Calculated properties

| crystal | symmetry | method | resistivity–mean free path product along the worst axis [×10⁻¹⁶ Ω m²] |
|---|---|---|---|
| SrIr3Ge2 | P6/mmm | r²SCAN | 30.5 |